revTPSS gives WReO6 in P4/mmm (at 9 GPa) a DOS at the Fermi level of 0.158 states/eV per atom. r2SCAN+rVV10 predicts that SnPbSTe in Pmn21 (-1% (010) biaxial strain) has a computed band gap E_g of 0.2 eV.